According to PBEsol on r2SCAN geometries, interstitial Ir in amorphous Ta50Si20N30 (relaxed from the largest voids, mean over sites) (remark: not checked against measurements; a learned potential made the glass; the glass settled further at some sites) has an incorporation energy with respect to bulk Ir of -0.41 eV.

At the ωB97M-V/C-PCM//B3LYP-D4 level, the aqueous oxidation of the Si-Si bond of Si(SiH3)3-SiH3 (a cluster model of silicon) by H2O2 with HF (3 further explicit waters, etchant at 1 mol/L, its parts already together, multistep oxidation) (remark: this method missed its lab check) shows a free energy of the product complex with respect to the isolated reactants at 25 °C of -439.7 kJ/mol.

According to ωB97M-V/SMD//B3LYP-D4, the aqueous cleavage of the Si-C bond of SiF3-CH2Si(OH)3 (a cluster model of SiC or SiCO) by OH⁻ (3 further explicit waters, etchant at 1 mol/L, an alternative to the lowest path found, associative path) (remark: this method missed its lab check) has a Gibbs free energy barrier at 25 °C (largest rise from the reactants or any preceding minimum) of 142.2 kJ/mol.

According to HSE06 (partly with r2SCAN force constants) + T-matrix and Boltzmann transport, Ca substituting for C in 4H-SiC (4H polytype, hexagonal (h) C site, charge +3, 1 unpaired electron, Ca relaxed off the site, no free-carrier scattering, averaged over directions) (remark: the same calculation in r2SCAN missed its lab check on dopants that give free carriers; the defect's scattering is probably a little low; leaves out scattering by the defect's spin or reorientation; may not be converged in the phonon mesh; rough, as its electronic state depends on the k-points) has a phonon thermal conductivity at 300 K and a defect density of 1 × 10¹⁷ cm⁻³ of 468 W/(m K), a κ_L at 300 K with 1 × 10¹⁸ defects/cm³ of 440 W/(m K), a 300 K lattice thermal conductivity at a defect density of 1E19 cm-3 of 314 W/(m K) and a phonon thermal conductivity at 300 K and a defect density of 1 × 10²⁰ cm⁻³ of 123 W/(m K).

At the HSE06-D3(BJ)//r2SCAN+rVV10 level, the etch step (*NH)(*O)Si(OH)2 + H2O(g) + H2O(g) → (*O)Si(OH)3 + *NH2 + H2O(g) (H2O breaking the Si-N back bond, with a second H2O as the proton's relay; once the site has reacted with 1 H2O) on Si2N2O (amorphous, surface groups per nm²: 1.7 NH2, 3.4 OH, 3.4 NH) (at the Si that starts bonded to O at 1.62, O at 1.63, O at 1.66 and N at 1.71 Å, whose 1.71 Å bond breaks, 1.18 nm² cell) (remark: not checked against measurements; its edge-sharing tetrahedra may be unusually reactive; one patch of a glass that a learned potential made; one site of one small amorphous model; the surface is metastable, as it has a lower form) shows a ΔE (separated reactants → separated products) of 0.82 eV, a ΔE_rxn from isolated reactants to adsorbed products (before desorption) of 0.25 eV and a desorption energy of the gas-phase product of 0.57 eV.

According to r2SCAN meta-GGA, an O atom (bonded to 2 Ga and 1 Zn; 3.32 Å from the defect) at interstitial H (charge +1; as a hydroxyl; nearest metals Ga at 2.4 Å, Ga at 2.6 Å, Ga at 2.6 Å, In at 2.6 Å and In at 2.9 Å) in In-Ga-Zn oxide (amorphous, 3:2:1 metal atomic ratio) (remark: such values missed their lab check; a learned potential made the glass; the sign means little, as η is near 1) has an electric quadrupole coupling constant C_Q of the O-17 nucleus of 4.85 MHz and an asymmetry parameter η of the electric field gradient tensor of 0.97.

At the r2SCAN meta-GGA level, the Ni_Cu–F_Cu defect pair in cubic Cu in Fm-3m, #225 (108-site supercell, 3.00 Å apart, on lattice sites 2.53 Å apart, sharing no host neighbours) shows a local magnetic moment on Ni of 0.00 Bohr magnetons and a local magnetic moment on F of 0.00 Bohr magnetons.

At the ωB97M-V with measured sublimation enthalpies level, the reaction WBr5(g) + 15/17 (CH3)3CNH2(g) → W(s) + 20/17 CH3CCH(g) + 0.4412 N2(g) + 5 HBr(g) (remark: this method missed its lab check) shows a ΔH_rxn(298 K) of 3.40 eV.

At the r2SCAN+rVV10 level, polar orthorhombic Hf0.5Zr0.5O2 (space group 29) with cation-site Sr at 3.12% and compensating O vacancies on 1.56% of the O sublattice ((001) film at +2% biaxial strain, one quasi-random Zr16Hf15SrO63 cell, uniform polarization reversal with oxygen crossing the cation planes, through Pbcm) (remark: this method missed its lab check; real films switch at far lower fields) shows an intrinsic switching field from the maximum slope of the energy path, forward of 16.0 MV/cm and a backward-switching intrinsic E_c, from the steepest gradient of the energy–polarization path of 16.0 MV/cm.

According to DLPNO-CCSD(T)/CBS//B3LYP-D4 plus ωB97M-V/SMD solvation, water-induced Si–F scission in Si(OH)3-F under aqueous conditions (1 further explicit water, in pure water, associative path) (remark: this method missed its lab check) has a Gibbs free energy of the reactant complex relative to the separated reactants at 25 °C of 10.8 kJ/mol, a Gibbs energy of the addition intermediate at 25 °C measured from the isolated reactants of 40.8 kJ/mol, a ΔG(separated reactants → TS2) for Si–F bond cleavage with 2 transfers of H at 25 °C of 106.9 kJ/mol and a free energy of the product complex with respect to the isolated reactants at 25 °C of 43.7 kJ/mol.

According to r2SCAN ΔSCF on HSE06 geometries, an added F atom (bonded to 2 Al at 1.80 to 1.88 Å with an angle of 135°; 0.9 Å into the amorphous Al2O3 from the interface) at an O vacancy with added F (charge +1; 0.9 Å into the amorphous Al2O3 from the interface) in a stack of Al2O3 on As-terminated In0.5Ga0.5As(001) (remark: atoms' shifts narrowly missed their lab check; one small model of the interface; the alloy is an ordered stand-in) has a F 1s core-level energy below the In0.5Ga0.5As valence band maximum, with one-point calibration to experiment of 688.30 eV.

At the r2SCAN on r2SCAN+rVV10 geometries level, intact adsorbed InCl3 on α-quartz SiO2(0001) with a geminal silanol surface concentration of 9.7 × 10¹⁴ cm⁻² (coverage 0.70 per nm²) shows an adsorption-induced vacuum level shift ΔE_vac (relative to the surface without adsorbate) of 0.43 eV.

At the r2SCAN+rVV10//rev-vdW-DF2 level, the reaction Al(N(CH3)3)* → Al* + N(CH3)3* on Rh(111) precovered with 9.9 AlCl per nm² (1.01 nm² cell) (remark: the same calculation in rev-vdW-DF2 missed its lab check on clean surfaces' barriers; the surface itself rearranges; the layer rearranges into a higher form than its reference, and a lower one may exist; an adsorbed state may be short-lived; the saddle has no imaginary mode on a rigid slab; the slab's lower magnetic state isn't used) shows an activation energy from the adsorbed reactant of 0.59 eV.

According to r2SCAN meta-GGA, a Ga atom (neighbours O at 1.88, 1.95, 2.03 and 2.11 Å; H at 1.55 Å; nearest metal Ga at 3.03 Å; 1.55 Å from the defect) at interstitial H (charge -1; as H on metal; nearest metals Ga at 1.6 Å, Ga at 2.7 Å, Ga at 3.2 Å, Ga at 3.2 Å and Zn at 3.4 Å) in amorphous Ga-Zn oxide (Ga:Zn = 5:1) (remark: such values missed their lab check; a learned potential made the glass; usually not the lowest form at this charge; includes a lasting rearrangement of the glass) has a C_Q (e²qQ/h) of ⁷¹Ga of -21.9 MHz and an asymmetry parameter η of the electric field gradient tensor of 0.70.

At the rev-vdW-DF2 level, the reaction Hf(CH3O)(MeCp)2(CH3)* → Hf(cyclo[C(CH2)CHCHCHCH])(CH3O)(MeCp)(CH3)* + H* on Si-terminated HfSi(210) (axes b < c < a) shows a r(C···H) of the scissile bond in the transition structure of 1.63 Å, a rigid-slab imaginary frequency at the first-order saddle point, given as a positive number of 1015 cm^-1, a net Bader charge on the adsorbate in the activated complex of -0.80 e and a ZPE(TS) − ZPE(reactant state) of -0.21 eV.

According to harmonic transition-state theory on optB88-vdW//rev-vdW-DF2, the reaction RuO4* → RuO3* + O* on Ru(0001) precovered with 5.9 CO per nm² (1.02 nm² cell) (remark: the same calculation in rev-vdW-DF2 missed its lab check on clean surfaces' barriers; an adsorbed state may be short-lived; it may split as it lands; may be too fast, as any rise to the separated fragments isn't counted) has a log10(k_1/s⁻¹), forward step, T = 200 °C of 12.6, a log10(k_1/s⁻¹), forward step, T = 300 °C of 12.7 and a log10(k_1/s⁻¹), forward step, T = 400 °C of 12.7.

According to one-shot HSE06 on r2SCAN+rVV10 orbitals and geometries, a freestanding (001)-oriented monoclinic Hf0.5Zr0.5O2 (P21/c) thin film with a thickness of 6 cation layers (Hf and Zr in alternate planes, 2×1 cell, bare, doped with 2 Gd for Hf and 1 O vacancy per 53 Å² cell, dopants in the outermost cation layer at the face with the lower vacuum level before doping) (remark: not checked against measurements) has a dopant solution energy (bixbyite Gd2O3 consumed, monoclinic HfO2 formed) of -0.170 eV per Gd.

At the HSE06 hybrid DFT level, Pd substituting for Mg in MgO (charge +1, spin 1/2, about D4h symmetry, nucleus: O with 1 Pd at 2.05 Å and 5 Mg at 2.12 to 2.19 Å, 2.05 Å from the atom with the most spin, mean of 4 alike) shows a smallest-magnitude principal value of the ¹⁷O hyperfine tensor of -8.68 MHz, an intermediate-magnitude principal value of the ¹⁷O hyperfine tensor of -8.77 MHz, an oxygen-17 hyperfine interaction tensor eigenvalue farthest from zero of -20.5 MHz and a core-polarisation term of the isotropic ¹⁷O HFCC of 2.35 MHz.

At the level of a mean-field microkinetic model on r2SCAN+rVV10//rev-vdW-DF2 (worse than guessing on published processes), thermal ALD of CuAl2 on Al/Cu-terminated θ-CuAl2(101) from Cu(P(CH3)3)Cp, then AlI3, then H2 (doses: 10 Pa for 2 s then 100 Pa for 10 s then 100 Pa for 10 s, with 5 s purges) (remark: this model missed its lab check; the precursor already loosens a ligand as it lands; the model has no sink for the precursor's carbon, so any that stays limits growth; saturation is unsure, as dense layers rebuild the surface; self-limited growth, off the film's composition, with solid C favoured) shows a net Al loading per cycle at T = 200 °C of 0.00 atoms/nm² and a net Cu loading per cycle at T = 200 °C of 4.5 atoms/nm².

At the LAK on r2SCAN geometries level, an O atom (bonded to 1 In and 3 Zn; 3.79 Å from the defect) at interstitial H (charge +1; as a hydroxyl; nearest metals Zn at 2.3 Å, Zn at 2.5 Å, Zn at 2.5 Å, In at 2.6 Å and Zn at 2.7 Å) in amorphous oxide of In and Zn in the atomic ratio 1:2 (remark: such values missed their lab check; a learned potential made the glass; the sign means little, as η is near 1) shows an electric quadrupole coupling constant C_Q of the O-17 nucleus of -2.50 MHz.

According to harmonic transition-state theory on RPBE//rev-vdW-DF2, CH3_ad → CH2_ad + H_ad on Ir(211) with a pre-existing CH3 adlayer of density 8.2 nm⁻² (1.09 nm² cell) (remark: the layer rearranges into a higher form than its reference, and a lower one may exist; the barrier may be too high, as the path starts above the reactants' lowest state) has a log10 of the reverse rate coefficient in s⁻¹ per surface site at 300 °C, for unit coverages of the reacting species of 8.0.

According to HSE06 (relaxed in HSE06), F on O's site in amorphous In-Ga-Zn oxide (In:Ga:Zn = 1:1:2) (at an O site originally bonded to Ga at 1.80 Å, Ga at 1.88 Å, Zn at 1.96 Å) (remark: a learned potential made the glass; not checked against measurements; one site in one model) has a Fermi level, counted upwards from the conduction band minimum, at which the ion takes two electrons and parts into a neutral O vacancy and a distant ion (charge +1) of 0.24 eV.

At the PBE0-D3(BJ)/SMD//B3LYP-D4 level, the aqueous cleavage of the Si-O bond of Si-OH at a bridgehead of the cage Si(OSiH2O)3SiH (a cluster model of SiO2) by acid hydrolysis with H3O⁺ (3 further explicit waters, etchant at 1 mol/L, associative path) (remark: this method missed its lab check; in ωB97M-V/SMD it lies below a neighboring minimum, so is no barrier from that side; probably too high, as the hydronium must stay beside the bond) shows an activation free energy ΔG‡ from the isolated reactants to TS1 at 25 °C (H transfer with formation of the Si-O bond) of 79.8 kJ/mol and a Gibbs energy of the Si–O cleavage/H-transfer transition state TS2 at 25 °C relative to the reactants at infinite separation of 81.8 kJ/mol.

At the r2SCAN with a full core hole level, an O atom (neighbours Ga at 1.81 Å (which has 5 O), Ga at 1.84 Å (4 O), Zn at 2.06 Å (4 O)) in amorphous oxide of Ga and Zn in the atomic ratio 1:1 (defect-free, quenched sample 3, 1 eV broadening, energy scale calibrated to ZnO's measured peak) (remark: not checked against measurements; a learned potential made the glass) shows a σ_peak (O K-edge absorption, 1st of 3 peaks) of 0.92 Mb, a σ_abs at O K-edge peak 2 of 3 of 1.27 Mb and a peak absorption cross section σ_peak at the oxygen K edge (3rd peak out of 3) of 0.43 Mb.